DFT results

AgCd2GaS4 [Pmn21]
functional: Boltzmann equation in r²SCAN+rVV10
share of the lattice thermal conductivity that is tunnelling between modes at 300 K by the Boltzmann equation in r2SCAN: 6.03 %
ratio of the lattice thermal conductivity in r2SCAN with dispersion forces at 300 K in the best direction to that in the worst: 1.17
lattice thermal conductivity in r2SCAN with dispersion forces at 300 K in the worst direction: 1.62 W/(m K)
mean width of the phonons, as a share of their frequency, in r2SCAN with dispersion forces at 300 K: 2.2 %
mean lattice thermal conductivity at 300 K by the Boltzmann equation in r2SCAN: 1.77 W/(m K)

LaRuSi3 [I4mm]
functional: r²SCAN
resistivity at 300 K of a square wire 8 nm wide in r2SCAN: 33.8 μΩ cm